Computed values

Formula  Symmetry  Case  Method  Remark  Result  observed
LiLuNiPb  F-43m  +1.5% biaxial strain in the (001) plane, other dimensions held  rev-vdW-DF2  doubtful: the gap is so narrow that the bands may be inverted  harmonic average of the effective mass of holes over crystal directions 0.214 mₑ  -
TaIr2In  P4/mmm  -  r2SCAN meta-GGA  -  atomic volume 16.7 Å³ per atom  -
FeTi2S4  F-43m  +3% biaxial strain in the (111) plane  DFT (PBEsol)  -  a-axis length 9.980 angstrom; density ρ 3.748 g/cc; average nearest-neighbor distance 2.288 angstrom; shortest S–neighbor distance in the first coordination shell 2.204 angstrom; d_max from S to its first coordination shell 2.470 angstrom; out-of-plane strain normal to (111) -2.843 %  unstrained FeTi2S4 (heideite, C2/m): density = 3.95 g/cm³
xenon (Xe)  Im-3m  -  r2SCAN+D3(BJ)  -  atomic volume 62.7 Å³ per atom  -
SrNiRuGe2  I-4m2  -1.6% biaxial strain in the (100) plane  DFT (PBEsol)  -  electronic DOS in a window of about ±0.2 eV centered on the Fermi energy 0.395 states/eV per atom; strain energy per atom 4.712 meV/atom; average in-plane normal stress (+ tensile, − compressive) -2.577 GPa  -
Cs4Ca2Cl4IBr3  Amm2  -1% uniaxial strain along [010]  r2SCAN meta-GGA  -  atomic volume 38.6 Å³ per atom  -
KSrBi  P4/nmm  -  PET-OMAD-S+D3(BJ) (machine-learned potential)  -  elastic modulus C44 4.74 GPa; Voigt-Reuss-Hill Poisson ratio ν_VRH 0.301; isotropic aggregate VP 2.371 km s⁻¹; polycrystalline shear wave velocity 1.264 km s⁻¹; Debye temperature ΘD from the average sound velocity 121.6 K  -
CaRhCoP2  I-4m2  -  PET-OMat-S (machine-learned potential)  -  elastic modulus C44 79.25 GPa; Voigt-Reuss-Hill Poisson ratio ν_VRH 0.256; isotropic aggregate VP 5.845 km s⁻¹; polycrystalline shear wave velocity 3.346 km s⁻¹; Debye temperature ΘD from the average sound velocity 448.1 K  -